{"compound": "hexagonal CrTaS4", "space_group": "P-6m2", "system": "at the lattice parameters of CrTaSe4", "method": "LDA", "magnetic moment [μB per atom]": 0.00}
{"compound": "orthorhombic Fe3Co", "space_group": "Cmmm", "method": "LDA", "magnetic moment [μB per atom]": 1.97, "measured": "Fe3Co (phase not stated): saturation moment per atom = 2.5 μB (approximate peak value of Fe-Co alloys near this composition)"}